DFT results

Within DFT (r2SCAN), Ir (Fm-3m) ((111)[11-2] shear loading, all other σij = 0) (remark: past the first instability in r2SCAN) is found to have a distance between the Ir-Ir neighbours that the load stretches most (at 12.2% shear strain) of 2.896 Å, a distance between the Ir-Ir neighbours that the load stretches most (at 14% shear strain) of 2.927 Å, a distance between the Ir-Ir neighbours that the load stretches most (at 15% shear strain) of 2.946 Å and a distance between the Ir-Ir neighbours that the load stretches most (at 17.5% shear strain) of 2.993 Å.
one Sn atom on free-standing pristine monolayer 1T-TiS2 was studied in HSE06+rVV10 on r2SCAN+rVV10 geometries (remark: not checked against measurements), where its barrier to pass through the sheet from where it lands equals 4.23 eV.